| formula | symmetry | system | method | remark | result |
|---|---|---|---|---|---|
| Fe4Ir | I4/m, #87 | -2.4% biaxial strain in the (100) plane | r²SCAN | - | magnetic moment 2.31 μB/atom |
| NbPdSi | Pnma, #62 | +2% biaxial strain in the (001) plane, other dimensions held | HSE | - | density of states within about 0.4 eV of the Fermi level 0.425 states/eV per atom; energy relative to the unstrained cell 16.56 meV/atom; mean in-plane stress, positive in tension 8.514 GPa |
| Sc3PtAu2 | P4/mmm | - | HSE | - | formation energy -1.03 eV/atom |
| Pu2O2S | P-3m1, #164 | +2.4% uniaxial strain along [0001] | r²SCAN | without LO-TO splitting | highest zone-center phonon 396 cm-1 |
| Na3InCl6 | R3, #146 | at 2 GPa | LDA | - | volume 22.0 Å³/atom |
| La2Si2O7 | C2/m | - | vdW-DF-cx | doubtful | hole mass (harmonic mean over directions) 1.267 m_e |
| Mg6SnSiNF | F-43m | -0.8% uniaxial strain along [111] | r²SCAN | - | calculated band gap 0.00 eV |
| RuPd8 | I4/mmm, #139 | - | r²SCAN+D3(BJ)-ATM | - | calculated band gap 0.00 eV |
| SrCaCd2O4 | I4/mmm, #139 | - | r²SCAN | - | density 5.688 g/cm³; mean distance to the nearest neighbour 2.295 Å; lattice constant a 6.106 Å; lattice constant c 6.523 Å; mean distance from the Cd site to its 4 nearest neighbours 2.159 Å |
| FeOF | P41212, #92 | - | MACE-MPA-0 (machine-learned potential) | not the ground state | volume 12.4 Å³/atom |
| C20H14S2 | P21/c, #14 | at 3 GPa | rVV10 | - | electron effective mass 1.32 m_e |
| C10H6O6 | C2/c, #15 | at 6 GPa | BEEF-vdW | - | calculated smallest direct gap 2.141 eV |
| PtMo2Se2Te4 | P-6m2, #187 | -1% biaxial strain in the (0001) plane | LDA | - | density of states within about 0.2 eV of the Fermi level 0.379 states/eV per atom |
| C7H10O5 | P21 | at 6 GPa | MS-PBEl | doubtful | hole mass (harmonic mean over directions) 6.634 m_e |
| Y4Ni4Ga | C2/m | - | r²SCAN | - | density of states within about 0.2 eV of the Fermi level 0.759 states/eV per atom; shear modulus (Hill average) 23.62 GPa; Young's modulus (Hill average) 65.15 GPa; Poisson's ratio (Hill average) 0.379; longitudinal speed of sound in a polycrystal 4.370 km/s; transverse speed of sound in a polycrystal 1.929 km/s |
| GeSb2Se2Te2 | R-3m, #166 | - | mBEEF | doubtful: the average over energy may be far from the value at the Fermi level itself, and can even change the other way | density of states within about 0.2 eV of the Fermi level 0.456 states/eV per atom |